First-principles data

InGa3Se4 in No. 10 by rVV10 (remark: without LO-TO splitting) -> highest Γ-point phonon frequency 273 cm-1
CsAgRuBr3Cl3 in No. 1 by GGA-PBEsol (remark: doubtful: the gap is so narrow that the bands may be crossed or inverted) -> calculated VBM–CBM gap 0.04 eV
Hf3TaNb2C6 in No. 12, (010) surface, 4.8 Å thick by GGA-PBEsol -> density of states within about 0.2 eV of the Fermi energy 0.547 states/eV per atom
Hg2Zn5S6Se in No. 8, substitutional nitrogen impurity at the sulfur site (site 1 of 6), 16.7% N substitution by HSE (remark: doubtful: the k-mesh, or the interpolation on it, may be too coarse) -> calculated largest spacing between adjacent energy levels near the Fermi level 1.207 eV, net spin magnetization integrated over the cell 0.111 Bohr magnetons, maximum site-projected spin moment 0.147 Bohr magnetons
2H-copper(I) aluminate by r²SCAN+rVV10 -> calculated largest spacing between adjacent energy levels near the Fermi level 2.274 eV, calculated highest occupied to lowest unoccupied eigenvalue gap 2.274 eV
Pd8Te, (110) film, ~12 Å thick, outermost Pd replaced by Cu by HSE -> vacuum work function 4.14 eV
Sn2PtSe6 in No. 12, sheet, 2L by DFT-LDA -> electron affinity 4.97 eV
Ga5P4Sb in No. 82 by r²SCAN -> calculated direct band gap 1.844 eV
Ni2In3 in P-3m1, Ir substituting for Ni, 1 in 12 by r²SCAN -> density of states within about 0.4 eV of the Fermi energy 0.338 states/eV per atom
NbVO5 in No. 2 by GGA-PBEsol (remark: doubtful: it relaxed to a cell whose proportions differ from the given one's by over 8%) -> V/N 12.9 Å³/atom
Ni2In2Bi in P3m1, Pb substituting for Bi, 1 in 6 by r²SCAN -> substitution energy -0.21 eV
TaWGe2Si2 in No. 123, (110) surface, 11.6 Å thick by HSE12s+SOC (remark: doubtful) -> density of states within about 0.2 eV of the Fermi energy 0.465 states/eV per atom
TiV6Mn2 in C2/m, (100) surface, 4.4 Å film by r²SCAN+rVV10 (remark: doubtful) -> vacuum work function 3.69 eV
Ca5Au2 in No. 15 by PET-MAD-S 1.6 (machine-learned potential) -> formation energy -0.57 eV per atom
CaSiN2 (calcium silicon nitride) in No. 122, (110) surface, 9.2 Å thick by DFT-LDA -> calculated direct band gap 2.963 eV [measured: bulk CaSiN2 (orthorhombic, Pbca): optical gap = 4.16 eV (approximate value, diffuse reflection spectrum)]
CeIrSb in Pnma, (010) surface, 9.1 Å film by vdW-DF-cx (remark: doubtful: it includes the strain energy of another functional's geometry) -> E_surf 1.39 J/m2
Co6HfZr2Si6 in Fmmm by SevenNet-0 (machine-learned potential) -> formation energy -0.82 eV per atom
WCo8 in I4/mmm, (001) surface, 5.2 Å film by r²SCAN -> vacuum work function 4.49 eV
TiRh3 in No. 194, (10-11) surface, 9.5 Å thick by r²SCAN -> vacuum work function 4.42 eV
CdAl2S3Se in No. 1, neutral antisite sulfur on the selenium sublattice, 35-atom supercell by DSH -> calculated largest spacing between adjacent energy levels near the Fermi level 4.249 eV, calculated highest occupied to lowest unoccupied eigenvalue gap 4.249 eV
Y4CoPd in No. 15 by HSE -> calculated VBM–CBM gap 0.00 eV
IrF4 (iridium(IV) fluoride) in No. 43, (100) surface, 14.0 Å thick by GGA-PBEsol -> electron affinity 7.18 eV
BaSrAgSb in No. 216, neutral antisite strontium on the antimony sublattice, 32 atoms per supercell, pure elements as reference by GGA-PBEsol -> defect formation energy 3.56 eV
SrAs in No. 187, substitutional lead impurity at the arsenic site, 4.17% Pb substitution by AM05 -> calculated largest spacing between adjacent energy levels near the Fermi level 0.275 eV, calculated highest occupied to lowest unoccupied eigenvalue gap 0.000 eV